Task: estimate the DFT-PBE result for orthorhombic C$_{14}$GeSi (Imm2).
Answer: crystallographic density D$_x$ 3.924 g/cm^3, nearest-neighbor distance averaged over all atoms 1.600 Å, cell parameter a 5.374 Å, unit-cell parameter b 5.455 Å, unit-cell edge length c 7.763 Å and average nearest-neighbor distance around Si (CN = 4) 1.776 Å